{"formula": "nickel disilicide (NiSi2)", "sg": "Fm-3m", "xc": "DFT-r2SCAN", "remark": "not checked against measurements", "bulk ballistic conductance per unit area along [1-21] at 300 K [×10¹⁵ S/m²]": 0.572}
{"formula": "zinc-blende GeSi", "sg": "F-43m", "case": "C on Si's site, ordered model, neutral, 1e20 defects/cm³", "xc": "HSE06 (partly with r2SCAN force constants) + T-matrix and Boltzmann transport", "remark": "the same calculation in r2SCAN missed its lab check; the real, disordered material conducts heat much less well", "κL (300 K, boundary MFP 20 nm) [W/mK]": 8.73, "κL (300 K, boundary MFP 100 nm) [W/mK]": 20.6, "κL (300 K, boundary MFP 1000 nm) [W/mK]": 47.9}